Relaxed structures from a DFT study of a free-standing 0.57 nm thick (001) film of TaP (I41md); 4 atomic layers, unlike faces with the top one Ta-terminated, with 9 H atoms/nm² adsorbed in an ordered layer on the top face

They can include metastable forms, forms that only their symmetry keeps from distorting, and reference structures, such as a clean host or a free molecule. Many lattices were held, and may come from another functional.

A film (1 H, 2 P and 2 Ta atoms), relaxed in PBEsol:
5
Lattice="3.3248 0 0 0 3.3248 0 0 0 18.8" pbc="T T F"
P 0.02 2.001 7.584
Ta 1.682 0.339 8.532
P 1.682 2.001 10.411
Ta 0.02 0.339 11.32
H 0.02 2.001 12.493

A film (1 H, 2 P and 2 Ta atoms), relaxed in r2SCAN:
5
Lattice="3.3248 0 0 0 3.3248 0 0 0 18.8" pbc="T T F"
P 0.02 2.001 7.539
Ta 1.682 0.339 8.519
P 1.682 2.001 10.413
Ta 0.02 0.339 11.34
H 0.02 2.001 12.529

A film (1 H, 2 P and 2 Ta atoms, net moment 0.6 μB), relaxed in r2SCAN:
5
Lattice="3.3248 0 0 0 3.3248 0 0 0 18.8" pbc="T T F"
P 0.02 2.001 7.536
Ta 1.682 0.339 8.516
P 1.682 2.001 10.416
Ta 0.02 0.339 11.343
H 0.02 2.001 12.529

A film (1 H, 2 P and 2 Ta atoms), relaxed in PBEsol:
5
Lattice="3.3248 0 0 0 3.3248 0 0 0 18.8" pbc="T T F"
P 0.017 1.723 7.292
Ta 1.68 0.06 8.244
P 1.68 1.723 10.123
Ta 0.017 0.06 11.074
H 1.68 0.06 12.186

A film (1 H, 2 P and 2 Ta atoms), relaxed in r2SCAN:
5
Lattice="3.3248 0 0 0 3.3248 0 0 0 18.8" pbc="T T F"
P 0.017 1.723 7.249
Ta 1.68 0.06 8.229
P 1.68 1.723 10.126
Ta 0.017 0.06 11.092
H 1.68 0.06 12.224

A film (1 H, 2 P and 2 Ta atoms, net moment 0.6 μB), relaxed in r2SCAN:
5
Lattice="3.3248 0 0 0 3.3248 0 0 0 18.8" pbc="T T F"
P 0.017 1.723 7.247
Ta 1.68 0.06 8.23
P 1.68 1.723 10.132
Ta 0.017 0.06 11.087
H 1.68 0.06 12.223
